DFT results

* Sn$_2$Ag$_3$Cu$_3$ (space group #6): PBE+D3 (remark: doubtful) density of states within about 0.2 eV of the Fermi level 0.372 states/eV per atom